Task: estimate the r2SCAN+rVV10 result for Mn2Se3S (space group Pm) (at 600 K).
Answer: median v_g of heat-carrying phonons along the direction of lowest κ 0.88 km s⁻¹ and median heat-carrier lifetime in the least thermally conductive direction 15 ps

Task: estimate the r2SCAN result for Ca3BCNCl2 (space group Pnma) (at 600 K).
Answer: median heat-carrier speed in the most thermally conductive direction 2.1 km s⁻¹ and median τ_ph (heat carriers, highest-κ direction) 1.7 ps

Q: What does r2SCAN give for Nd4Cu2O7 (space group C2/m) (at 300 K)?
A: The median v_g of heat-carrying phonons along the direction of lowest κ is 1.6 km s⁻¹ and the median heat-carrier lifetime in the least thermally conductive direction is 3.8 ps.

Task: estimate the r2SCAN+rVV10 result for orthorhombic GeS (space group Pnma) (at 300 kelvin).
Answer: median v_g of heat-carrying phonons along the direction of lowest κ 1.5 km s⁻¹ and median heat-carrier lifetime in the least thermally conductive direction 22 ps

Q: What does r2SCAN give for Cu3(AsO4)2 (space group P-1) (at 600 K)?
A: The median heat-carrier speed in the most thermally conductive direction is 2.5 km s⁻¹ and the median τ_ph (heat carriers, highest-κ direction) is 3.6 ps.

Task: estimate the r2SCAN+U result for CoAuO2 (space group P63/mmc) (at 600 kelvin).
Answer: median heat-carrier speed in the most thermally conductive direction 3.4 km s⁻¹ and median τ_ph (heat carriers, highest-κ direction) 7.1 ps

Q: What does r2SCAN+rVV10 give for Rb2TlBi (space group P21/m) (at 300 kelvin)?
A: The median v_g of heat-carrying phonons along the direction of lowest κ is 0.76 km s⁻¹ and the median heat-carrier lifetime in the least thermally conductive direction is 16 ps.

Task: estimate the r2SCAN result for TlCuZrSe3 (space group Cmcm) (at 300 kelvin).
Answer: median heat-carrier speed in the most thermally conductive direction 1.6 km s⁻¹ and median τ_ph (heat carriers, highest-κ direction) 1.7 ps